formula & case & functional & remark & min. Ru-Ru bond distance [Å] & maximum Ru–Ru bond length [Å] & Ru–Cl(ads) bond length [Å] \\
\hline
bare (0001)-oriented ruthenium surface & surface Ru atom (bonded to 9 Ru, and to Cl of the adsorbate; level with the adsorbate-free surface's top heavy atom; one of 9 alike) beside the adsorbed product of the step MoCl5 → MoCl4* + Cl*, coverage 0.99 per nm² & r2SCAN+rVV10 & the product may have lower forms & 2.56 & 2.72 & 2.49 \\